When Cu₅SnSi (space group P4/mmm) is calculated with SevenNet-0 (machine-learned potential) (remark: without LO-TO splitting), the highest zone-center phonon is 323 cm⁻¹. When YTi₂N₃ (space group P3̄m1) is calculated with PBEsol (remark: without LO-TO splitting), the highest zone-center phonon is 582 cm⁻¹. When Y₄Au₃Li (space group P4/mmm) (under biaxial strain of +1.2% in the (001) plane) is calculated with PET-OMat-S (machine-learned potential) (remark: without LO-TO splitting), the highest zone-center phonon is 319 cm⁻¹. We ran PET-OMAD-S (machine-learned potential) on KLiCdTe₂ (space group I4̄m2) (remark: without LO-TO splitting) and found that its highest zone-center phonon is 284 cm⁻¹.